First-principles data

According to PBEsol on r²SCAN+rVV10 geometries, a perovskite (BaZrO3)_8 cell with Al occupying 1 and Nb occupying 1 of the Zr positions (lowest arrangement found, stress-free, space group Pm-3m, pseudocubic axes a ≤ b ≤ c) (remark: not checked against measurements) has a mean Born dynamical charge of aluminum in the a direction of 3.70 e, an average Born effective charge of Al along the b axis of 3.70 e, a mean Z*_cc(Al) of 3.70 e, a mean Born dynamical charge of niobium in the a direction of 7.61 e, an average Born effective charge of Nb along the b axis of 7.61 e and a mean Z*_cc(Nb) of 7.61 e.